Q: What does PBEsol on r2SCAN geometries give for one impact of a neutral 15 eV Ar atom on F-modified Si(100) (13.5 F nm⁻² added to the bare p(2×2) buckled-dimer reconstruction) (incident along the normal, aimed at a point 0.1 Å from the highest Si atom, on a line that passes 1.30 Å from F 0.8 Å above the top and 1.50 Å from F 0.6 Å above the top, slab at 0 K, at the moment of the greatest force on the projectile) (remark: not checked against measurements; one trajectory, not a mean)?
A: The P.E. w.r.t. the resting slab and a non-interacting projectile is 7.29 eV.